| crystal | symmetry | case | method | ΔE relative to the Pm ordered structure (35% unlike pairs) [meV per atom] |
|---|---|---|---|---|
| monoclinic ordered WS1.25Se0.75 | Pm, #6 | Pm ordered phase, 25% dissimilar pairs | GFN1-xTB (tight binding) | 10.69 |